Computed values

| Formula | Symmetry | Case | Method | Remark | Result | experimental value |
|---|---|---|---|---|---|---|
| MnFeGe2 | P21 | - | PBE | - | electronic DOS in a window of about ±0.2 eV centered on the Fermi energy 0.703 states/eV per atom; electron spin polarization in an energy window around E_F -63.61 %; maximum spin magnetic moment on a single atom 1.981 Bohr magnetons | - |
| 1T-SnSSe | - | - | PBE+D3(BJ) | - | unit-cell edge length a 3.754 Å; c-axis length 5.907 Å; ρ_calc 5.292 g/cm³; mean nearest-neighbor separation 2.643 Å; average interlayer spacing 5.907 Å | - |
| InAl₂ScN₄ | Pmmm | - | LDA | - | calculated VBM–CBM gap 1.9 eV | - |
| L12 FeNi₃ | Pm3̄m | (111) face, 4.0 Å film | vdW-DF-C09 | - | vacuum work function 5.0 eV | - |
| GaAs (gallium arsenide) | - | (110) face, 10.0 Å film | MS2 | - | electron affinity χ 4.3 eV | electron affinity 4.07 eV (single crystal, (110) face, photoelectric threshold minus gap) |
| AlIn₄P₃As₂ | R3m | (112̄0) face, 4.2 Å film | PBE | - | mean nearest-neighbor separation 2.483 Å; film thickness t from the outermost nuclear positions 2.917 Å; minimum interatomic distance 2.339 Å | - |
| ZrO2 | P42/nmc | neutral Zr vacancy, 24-atom cell | PBEsol | - | net magnetic moment of the simulation cell (spin only) 4 Bohr magnetons; maximum spin magnetic moment on a single atom 0.558 Bohr magnetons | - |
| infinite-layer CuCaO₂ | - | substitutional Sr impurity at the Ca site, 1 in 8 | PBE | - | electronic DOS in a window of about ±0.4 eV centered on the Fermi energy 0.193 states/eV per atom | - |
| WTa₂Si₆ | - | (001) thin film, about 13 Å thick ({0001} on the underlying hexagonal axes), with V for the outermost Ta | RPBE | - | vacuum work function 4.2 eV | - |
| GaSe (gallium selenide) | - | 2D slab | HSE06+D3(BJ) | - | electron affinity χ 3.4 eV | - |
| GaN (gallium nitride) | - | (101̄0) face, 11.0 Å film | PBE | - | valence band maximum below the vacuum level 5.7 eV | GaN (P63mc): ionisation energy 7.5 eV (p-type; sum of electron affinity and band gap) |
| Heusler AlRu₂Nb | - | neutral antisite Al on the Ru sublattice, 32-atom cell, from the pure elements | SCAN | doubtful: it includes the strain energy of another functional's geometry | ΔE_f 1.7 eV | - |
| AuCoSi₄ | C2/m | under -0.8% of biaxial strain in the (10-10) plane (on the ordered crystal's own axes) | PBEsol | - | electronic DOS in a window of about ±0.4 eV centered on the Fermi energy 0.350 states/eV per atom | - |
| Ga2Al2AsSb3 | Pm | neutral Sb vacancy (site 3 of 3), 32-atom cell | LDA | - | calculated HOMO-LUMO gap 0.000 eV | - |
| NiPtSi₂ | Pmn2₁ | (100) face, 3.5 Å film | PBEsol | - | electronic DOS in a window of about ±0.2 eV centered on the Fermi energy 0.740 states/eV per atom | - |
| cubic SrTiO3 | Pm-3m | La substituting for Sr, 14.3% La | PBE | - | unit-cell edge length a 3.943 Å; average distance from the impurity site to the 12 nearest atoms 2.741 Å; atomic volume change ΔΩ/Ω_0 0.167 % | - |